Al<sub>3</sub>PSb<sub>2</sub>(100) in Imm2, no. 44, 8.4 Å film / HSE06@PBE / calculated band gap: 1.53 eV
γ-TaNO(001), 6.4 Å film / DFT-PBE / E<sub>vac</sub> − E<sub>CBM</sub>: 4.09 eV
ZrHfGe<sub>2</sub>O<sub>8</sub> in C2, no. 5, neutral hafnium-on-germanium antisite defect (site 1 of 2), 24-atom cell, from the pure elements / DFT-PBEsol (remark: doubtful: it relaxed to a cell whose proportions differ from the given one's by over 8%) / formation enthalpy: -4.95 eV
AlBNP in P3m1, no. 156, tin incorporated on the aluminum sublattice, 1 in 9 / DFT-PBEsol / length of lattice vector a: 3.176 Å / c lattice constant: 5.364 Å / average of the 3 shortest interatomic distances from the doping site: 2.135 Å / volumetric strain based on volume per atom: 2.436 %